DFT results

- Sn2Si2CGe3 [Cmm2]: SevenNet-l3i5 (machine-learned potential) energy of formation 0.24 eV/atom
- Sn4ZnSe5 [I4/mmm]: PET-OMAD-S (machine-learned potential) energy of formation -0.41 eV/atom
- BaAg2O2 [P-3m1]: SevenNet-l3i5 (machine-learned potential) energy of formation -0.93 eV/atom
- Hf2Si3C4Ge [R3m]: LDA energy of formation -0.07 eV/atom
- PbHgSSe [P3m1]: PET-MAD-S 1.6 (machine-learned potential) energy of formation -0.35 eV/atom
- Ca2CdH6 [I4/mmm]: GGA-PBEsol energy of formation -0.30 eV/atom
- InAlPSb [P3m1]: GGA-PBEsol energy of formation -0.18 eV/atom
- FeCo2Ni [C2/m]: PET-OMat-S (machine-learned potential) energy of formation 0.00 eV/atom
- iron palladium [P63/mmc]: SCAN (remark: doubtful: it includes the strain energy of another functional's geometry) energy of formation -0.07 eV/atom
- Ti3SeS2 [P-6m2]: PET-OMat-S (machine-learned potential) energy of formation -1.35 eV/atom
- Fe5Co2PtNi2 [P4mm]: r²SCAN energy of formation -0.14 eV/atom
- La2Y2Al2O9 [P3m1]: GGA-PBE energy of formation -2.93 eV/atom